DFT results

r2SCAN+rVV10 gives Pt3HfTeSe7 in P3m1 (at 1 GPa) an a-axis lattice constant of 3.765 Å, a c-axis length of 21.84 Å, a mass density of 8.943 g/cm^3, an average nearest-neighbor distance of 2.570 Å and an average nearest-neighbor distance at the 6-coordinate Hf site of 2.668 Å.

r2SCAN+D3(BJ) gives NbSeS in P$\bar{3}$m1 (P-3m1 order with 25% unlike pairs) an a-axis lattice constant of 3.426 Å, a c-axis length of 12.16 Å, a mass density of 5.482 g/cm^3 and an average nearest-neighbor distance of 2.514 Å.

r2SCAN gives Ti3Al in P63/mmc (-0.5% biaxial strain in the (11-20) plane) an a-axis lattice constant of 5.731 Å, a c-axis length of 4.608 Å, a mass density of 4.303 g/cm^3, an average nearest-neighbor distance of 2.805 Å, a shortest Ti–X distance (X in the first shell) of 2.802 Å and a maximum first-shell bond length around titanium of 2.964 Å. As measured, unstrained Ti3Al (DO19, P63/mmc) has a = 5.77, c = 4.64 Å. As measured, unstrained Ti3Al (P63/mmc) has a density of 4.2 g/cm³.

r2SCAN predicts that TaNbFe$_{4}$Pt$_{2}$ in P4/mmm (spins ferromagnetic) has an a-axis lattice constant of 3.842 Å, a c-axis length of 14.94 Å, a mass density of 13.36 g/cm^3 and an average nearest-neighbor distance of 2.677 Å.

r2SCAN+D3(BJ) predicts that HfSSe in C2/m (at 6 GPa) has an a-axis lattice constant of 23.33 Å, a cell length b of 3.598 Å, a c-axis length of 6.216 Å, a mass density of 7.617 g/cm^3, an average nearest-neighbor distance of 2.542 Å and a shortest Se–X distance (X in the first shell) of 2.616 Å.

PBEsol predicts that RuWMoO8 in Cm has an a-axis lattice constant of 20.20 Å, a cell length b of 3.825 Å, a c-axis length of 3.750 Å, a mass density of 5.831 g/cm^3, an average nearest-neighbor distance of 1.851 Å and a conventional unit-cell parameter β of 90.04 deg.

PBEsol predicts that hexagonal NaPuCO5 in P63/mmc, hexagonal (+3.6% biaxial strain in the (11-20) plane) has an a-axis lattice constant of 5.134 Å, a c-axis length of 9.636 Å, a mass density of 5.564 g/cm^3, an average nearest-neighbor distance of 1.681 Å, a shortest Na–X distance (X in the first shell) of 2.894 Å and a maximum first-shell bond length around sodium of 3.113 Å.

r2SCAN gives Ga$_{6}$NP$_{5}$ in P3m1 an a-axis lattice constant of 3.760 Å, a c-axis length of 18.38 Å, a mass density of 4.334 g/cm^3 and an average nearest-neighbor distance of 2.255 Å.